Computed values

InGaZnO₄ in a low-density amorphous state at 4.75 g/cm³, Ga atom (neighbours O at 1.82, 1.83 and 1.85 Å; H at 1.62 Å; nearest metal Zn at 3.16 Å; 1.62 Å from the defect) at an O vacancy holding one H (charge -1; as H on metal; the missing O was bonded to 2 In and 1 Ga; nearest metals Ga at 1.7 Å, In at 1.9 Å, Ga at 3.3 Å, Zn at 3.6 Å and In at 3.7 Å) by LAK ΔSCF on r2SCAN geometries (remark: not checked against measurements; a learned potential made the glass; it may ionize in a larger cell; metals trap two of the electrons, and in HSE06 such forms are almost never as stable as charge +1; without the cell's charged background, about 0.2 eV higher per unit of positive charge) -> Ga 2p BE shift vs. mean Ga BE of the defect-free film -0.35 eV